{"compound": "Cu₃Se₂", "space_group": "P-42₁m", "method": "r2SCAN+rVV10", "remark": "with most of the surface rearranged", "elongation of the equilibrium shape": 1, "flatness of the equilibrium shape": 1.09, "share of the equilibrium shape on its main form of face [%]": 49, "mean surface energy of the equilibrium shape [J/m²]": 0.628, "formation energy of a 5 nm particle [eV per atom]": -0.098, "sphericity of the equilibrium shape": 0.96}
{"compound": "MAB phase Mn₂AlB₂", "method": "DFT (r2SCAN)", "elongation of the equilibrium shape": 1.25, "flatness of the equilibrium shape": 1.008, "share of the equilibrium shape on its main form of face [%]": 43, "mean surface energy of the equilibrium shape [J/m²]": 2.03, "formation energy of a 5 nm particle [eV per atom]": -0.239, "sphericity of the equilibrium shape": 0.91}
{"compound": "orthorhombic Ca₂Si", "method": "r2SCAN+rVV10", "elongation of the equilibrium shape": 1.02, "flatness of the equilibrium shape": 1.025, "share of the equilibrium shape on its main form of face [%]": 15, "mean surface energy of the equilibrium shape [J/m²]": 0.92, "formation energy of a 5 nm particle [eV per atom]": -0.361, "sphericity of the equilibrium shape": 0.96}
{"compound": "chalcopyrite ZnGeP₂", "space_group": "I-42d", "method": "r2SCAN+rVV10", "elongation of the equilibrium shape": 1.019, "flatness of the equilibrium shape": 1, "share of the equilibrium shape on its main form of face [%]": 34, "mean surface energy of the equilibrium shape [J/m²]": 1.09, "formation energy of a 5 nm particle [eV per atom]": -0.112, "sphericity of the equilibrium shape": 0.96}
{"compound": "gamma-SrRh₂As₂", "method": "DFT (r2SCAN)", "elongation of the equilibrium shape": 1, "flatness of the equilibrium shape": 1.41, "share of the equilibrium shape on its main form of face [%]": 51, "mean surface energy of the equilibrium shape [J/m²]": 0.74, "formation energy of a 5 nm particle [eV per atom]": -0.776, "sphericity of the equilibrium shape": 0.92}
{"compound": "Th₅AsSe₄", "space_group": "Immm", "method": "r2SCAN+rVV10", "elongation of the equilibrium shape": 1.01, "flatness of the equilibrium shape": 1.001, "mean surface energy of the equilibrium shape [J/m²]": 0.88, "formation energy of a 5 nm particle [eV per atom]": -1.511, "sphericity of the equilibrium shape": 0.81}
{"compound": "NaAlSe₂", "space_group": "I4/mcm", "method": "r2SCAN+rVV10", "elongation of the equilibrium shape": 2.75, "flatness of the equilibrium shape": 1, "share of the equilibrium shape on its main form of face [%]": 35, "mean surface energy of the equilibrium shape [J/m²]": 0.38, "formation energy of a 5 nm particle [eV per atom]": -1.130, "sphericity of the equilibrium shape": 0.85}
{"compound": "L12 ScAl₃", "method": "DFT (r2SCAN)", "elongation of the equilibrium shape": 1, "flatness of the equilibrium shape": 1, "share of the equilibrium shape on its main form of face [%]": 55, "mean surface energy of the equilibrium shape [J/m²]": 1.413, "formation energy of a 5 nm particle [eV per atom]": -0.288, "sphericity of the equilibrium shape": 0.94}
{"compound": "Sc₁₁Ge₁₀", "space_group": "I4/mmm", "method": "r2SCAN+rVV10", "elongation of the equilibrium shape": 1, "flatness of the equilibrium shape": 1.105, "share of the equilibrium shape on its main form of face [%]": 21, "mean surface energy of the equilibrium shape [J/m²]": 1.46, "formation energy of a 5 nm particle [eV per atom]": -0.705, "sphericity of the equilibrium shape": 0.98}
{"compound": "CaIn2", "space_group": "P63/mmc", "method": "r2SCAN+rVV10", "elongation of the equilibrium shape": 1, "flatness of the equilibrium shape": 1.1, "share of the equilibrium shape on its main form of face [%]": 45, "mean surface energy of the equilibrium shape [J/m²]": 0.96, "formation energy of a 5 nm particle [eV per atom]": -0.399, "sphericity of the equilibrium shape": 0.97}
{"compound": "Ba₃GaO", "space_group": "Pm-3m", "method": "DFT (r2SCAN)", "elongation of the equilibrium shape": 1, "flatness of the equilibrium shape": 1, "mean surface energy of the equilibrium shape [J/m²]": 0.436, "formation energy of a 5 nm particle [eV per atom]": -1.184, "sphericity of the equilibrium shape": 0.97}
{"compound": "CaV2O4", "space_group": "I41/a", "method": "DFT (r2SCAN)", "elongation of the equilibrium shape": 1.11, "flatness of the equilibrium shape": 1, "mean surface energy of the equilibrium shape [J/m²]": 1.17, "formation energy of a 5 nm particle [eV per atom]": -2.695, "sphericity of the equilibrium shape": 0.95, "share of the equilibrium shape on {001} [%]": 0.0}
{"compound": "FeCo₂B", "space_group": "Pnma", "method": "DFT (r2SCAN)", "elongation of the equilibrium shape": 1.01, "flatness of the equilibrium shape": 1.04, "share of the equilibrium shape on its main form of face [%]": 20, "mean surface energy of the equilibrium shape [J/m²]": 2.66, "formation energy of a 5 nm particle [eV per atom]": 0.017, "sphericity of the equilibrium shape": 0.97}
{"compound": "AuGe₂As₃", "space_group": "Cc", "method": "r2SCAN+rVV10", "elongation of the equilibrium shape": 1.03, "flatness of the equilibrium shape": 1.05, "share of the equilibrium shape on its main form of face [%]": 22, "mean surface energy of the equilibrium shape [J/m²]": 0.611, "formation energy of a 5 nm particle [eV per atom]": 0.136, "sphericity of the equilibrium shape": 0.95}
{"compound": "ScHf₃Si₄", "space_group": "Pm", "method": "DFT (r2SCAN)", "elongation of the equilibrium shape": 1.08, "flatness of the equilibrium shape": 1.08, "share of the equilibrium shape on its main form of face [%]": 34, "mean surface energy of the equilibrium shape [J/m²]": 1.70, "formation energy of a 5 nm particle [eV per atom]": -0.610, "sphericity of the equilibrium shape": 0.92}
{"compound": "LiY₂Zn₁₆", "space_group": "R3m", "method": "r2SCAN+rVV10", "elongation of the equilibrium shape": 1, "flatness of the equilibrium shape": 1.04, "share of the equilibrium shape on its main form of face [%]": 28, "mean surface energy of the equilibrium shape [J/m²]": 1.42, "formation energy of a 5 nm particle [eV per atom]": -0.122, "sphericity of the equilibrium shape": 0.97}